Calculated properties

crystal & theory & remark & result \\
\hline
Hg0.3125Mg0.6875Se/In0.5625Ga0.4375P0.375Sb0.625 on InAs(110) & HSE06 with spin–orbit coupling & - & hole barrier from Hg0.3125Mg0.6875Se into In0.5625Ga0.4375P0.375Sb0.625 -1.40 eV; calculated bandgap of Hg0.3125Mg0.6875Se 1.81 eV; calculated bandgap of In0.5625Ga0.4375P0.375Sb0.625 0.467 eV \\
PbTi0.5Sn0.5O3–SrTi0.5Sn0.5O3 heterointerface (substrate: PbTi0.5Sn0.5O3(001)) & a dielectric-dependent hybrid with spin–orbit coupling & - & hole barrier from PbTi0.5Sn0.5O3 into SrTi0.5Sn0.5O3 0.987 eV; calculated bandgap of PbTi0.5Sn0.5O3 3.30 eV; calculated bandgap of SrTi0.5Sn0.5O3 5.13 eV \\
LaAl0.5Lu0.5O3/PbZrO3 on NdScO3(001) & a dielectric-dependent hybrid with spin–orbit coupling & - & hole barrier from LaAl0.5Lu0.5O3 into PbZrO3 -0.788 eV; calculated bandgap of LaAl0.5Lu0.5O3 6.44 eV; calculated bandgap of PbZrO3 3.32 eV \\
β-Ga1.75In0.25O3–β-Al0.75In0.5Ga0.75O3 heterointerface (substrate: β-Ga2O3(010)) & a dielectric-dependent hybrid with spin–orbit coupling & this method failed a lab check: barrier for holes & hole barrier from β-Ga1.75In0.25O3 into β-Al0.75In0.5Ga0.75O3 -0.0766 eV \\
SrHfO3/KTa0.75Nb0.25O3 on NdScO3(001) & a dielectric-dependent hybrid with spin–orbit coupling & - & hole barrier from SrHfO3 into KTa0.75Nb0.25O3 -0.374 eV; calculated bandgap of SrHfO3 6.32 eV; calculated bandgap of KTa0.75Nb0.25O3 3.40 eV \\
SrZrO3–SrSn0.25Hf0.75O3 heterointerface (substrate: KTaO3(001)) & a dielectric-dependent hybrid with spin–orbit coupling & - & hole barrier from SrZrO3 into SrSn0.25Hf0.75O3 0.00216 eV; calculated bandgap of SrZrO3 5.90 eV; calculated bandgap of SrSn0.25Hf0.75O3 6.82 eV \\
Ge–Cd0.4375Mg0.5625S0.8125Se0.1875 heterointerface (substrate: Ge(110)) & HSE06 with spin–orbit coupling & - & hole barrier from Ge into Cd0.4375Mg0.5625S0.8125Se0.1875 2.29 eV; calculated bandgap of Ge 0.716 eV; calculated bandgap of Cd0.4375Mg0.5625S0.8125Se0.1875 3.01 eV \\
In0.0625Al0.5625Ga0.375N–Ga0.875In0.125N heterointerface (substrate: GaN(0001)) & HSE06 with spin–orbit coupling & this method failed a lab check: barrier for holes & hole barrier from In0.0625Al0.5625Ga0.375N into Ga0.875In0.125N -0.409 eV \\
InP–CdSe0.625S0.375 heterointerface (substrate: InP(110)) & HSE06 with spin–orbit coupling & - & hole barrier from InP into CdSe0.625S0.375 0.436 eV; calculated bandgap of InP 1.38 eV; calculated bandgap of CdSe0.625S0.375 1.56 eV \\
Ga0.625Al0.375N–Al0.875In0.125N heterointerface (substrate: Al0.875In0.125N(0001)) & HSE06 with spin–orbit coupling & this method failed a lab check: barrier for holes & hole barrier from Ga0.625Al0.375N into Al0.875In0.125N 0.195 eV \\
SrZrO3–SrSn0.75Zr0.25O3 heterointerface (substrate: SrSn0.75Zr0.25O3(001)) & a dielectric-dependent hybrid with spin–orbit coupling & - & hole barrier from SrZrO3 into SrSn0.75Zr0.25O3 0.0756 eV; calculated bandgap of SrZrO3 5.91 eV; calculated bandgap of SrSn0.75Zr0.25O3 5.33 eV \\
SrTi0.75Hf0.25O3–Pb0.5Sr0.5TiO3 heterointerface (substrate: SrTiO3(001)) & a dielectric-dependent hybrid with spin–orbit coupling & - & hole barrier from SrTi0.75Hf0.25O3 into Pb0.5Sr0.5TiO3 -1.11 eV; calculated bandgap of SrTi0.75Hf0.25O3 3.75 eV; calculated bandgap of Pb0.5Sr0.5TiO3 2.54 eV \\
β-Ga2O3–β-Ga1.25Al0.75O3 heterointerface (substrate: β-Ga1.25Al0.75O3(010)) & a dielectric-dependent hybrid with spin–orbit coupling & this method failed a lab check: barrier for holes & hole barrier from β-Ga2O3 into β-Ga1.25Al0.75O3 -0.0316 eV \\
ZnO–Zn0.9375Mg0.0625O heterointerface (substrate: GaN(10−10)) & HSE06 with spin–orbit coupling & this method failed a lab check: barrier for holes & hole barrier from ZnO into Zn0.9375Mg0.0625O 0.0511 eV \\
SrZrO3/LaScO3 on KNbO3(001) & a dielectric-dependent hybrid with spin–orbit coupling & - & hole barrier from SrZrO3 into LaScO3 -0.562 eV; calculated bandgap of SrZrO3 5.90 eV; calculated bandgap of LaScO3 6.20 eV \\
SrSnO3–PbTiO3 heterointerface (substrate: AgTaO3(001)) & a dielectric-dependent hybrid with spin–orbit coupling & - & hole barrier from SrSnO3 into PbTiO3 -1.84 eV; calculated bandgap of SrSnO3 4.67 eV; calculated bandgap of PbTiO3 2.46 eV \\